We ran one-shot HSE06 on r2SCAN+rVV10 orbitals and geometries on a free-standing (110) film of 4 cation layers cut from rutile (P42/mnm) GeO2 (2×1 cell, with 2 × (O replaced by NH) on each face per 36 Å² cell) (remark: not checked against measurements; sensitive to the arrangement of H; the k-mesh can miss a band edge) and found that its electron affinity from the bulk CBM, averaged over both surfaces is 3.63 eV. We ran r2SCAN+rVV10 on a free-standing (101) slab of polar orthorhombic (Pca21) HfO2 with 8 cation layers (polar axis ∥ c, 1×2 cell (73 Å²), OH⁻ adsorption on the (+) face and H⁺ adsorption on the (−) face, 1 each per cell) (remark: not checked against measurements; sensitive to the arrangement of H; the k-mesh can miss a band edge) and found that its depth of the bulk conduction band minimum below the vacuum level of the positive polar face is 1.27 eV and its electron affinity χ of the negatively poled surface, referenced to the bulk conduction band minimum is 2.20 eV. We ran r2SCAN+rVV10 on a free-standing (101) slab of polar orthorhombic (Pca21) Hf0.5Zr0.5O2 with 4 cation layers (c-axis polarization, plane-by-plane Hf/Zr alternation, 1×2 surface supercell, 1 extra O²⁻ on the positive surface and as many missing from the negative surface per 74 Å²) (remark: not checked against measurements; it may have no barrier to the lower form; only metastable; the k-mesh can miss a band edge) and found that its depth of the bulk conduction band minimum below the vacuum level of the positive polar face is 2.22 eV and its electron affinity χ of the negatively poled surface, referenced to the bulk conduction band minimum is 2.04 eV. We ran r2SCAN+rVV10 on a free-standing (100) film of 12 cation layers cut from polar orthorhombic (Pca21) ZrO2 (polar axis c, bare) (remark: not checked against measurements; the k-mesh can miss a band edge) and found that its electron affinity from the bulk CBM, averaged over both surfaces is 3.41 eV. We ran HSE06 on r2SCAN+rVV10 geometries on a free-standing (110) film of 8 cation layers cut from cubic (fluorite, Fm-3m) CeO2 (at -2% biaxial strain, bare) (remark: not checked against measurements; the k-mesh can miss a band edge) and found that its electron affinity from the bulk CBM, averaged over both surfaces is 2.48 eV. When a (100)-oriented freestanding β-Ga2O3 (C2/m) film 6 cation layers thick (indexed with a = 12.2 Å, b = 3.0 Å, c = 5.8 Å, clean slab biaxially strained by +2%) is calculated with r2SCAN+rVV10 (remark: not checked against measurements; the k-mesh can miss a band edge), the electron affinity from the bulk CBM, averaged over both surfaces is 4.44 eV. We ran HSE06 on r2SCAN+rVV10 geometries on a free-standing slab model of the anatase (I41/amd) TiO2 (101) surface containing 5 cation layers (before adsorption) (remark: not checked against measurements; the k-mesh can miss a band edge) and found that its electron affinity from the bulk CBM, averaged over both surfaces is 4.80 eV. When a free-standing (100) film of 8 cation layers cut from rock salt (Fm-3m) MgO (at -2% biaxial strain, bare) is calculated with HSE06 on r2SCAN+rVV10 geometries (remark: not checked against measurements; the k-mesh can miss a band edge), the electron affinity from the bulk CBM, averaged over both surfaces is -0.88 eV. When a freestanding (11-20)-oriented film of wurtzite ZnO (P63mc, 10 cation layers thick) (each surface carrying 3 added H2O per 29 Å²) is calculated with one-shot HSE06 on r2SCAN+rVV10 orbitals and geometries (remark: not checked against measurements; some molecules are loosely bound and turn easily; sensitive to the arrangement of H; the k-mesh can miss a band edge), the electron affinity from the bulk CBM, averaged over both surfaces is 3.87 eV. When an unsupported monoclinic θ-Al2O3(001) film (C2/m, 6 cation layers) (indexed on a 11.8 × 2.9 × 5.6 Å cell, 2×1 cell, with 1 × (O replaced by 2 F) on each face per 34 Å² cell) is calculated with r2SCAN+rVV10 (remark: not checked against measurements; the k-mesh can miss a band edge), the electron affinity from the bulk CBM, averaged over both surfaces is 3.02 eV.